Calculated properties

Ti2InAl (space group P4/mmm) | RPA@r2SCAN | enthalpy of formation: -0.32 eV per atom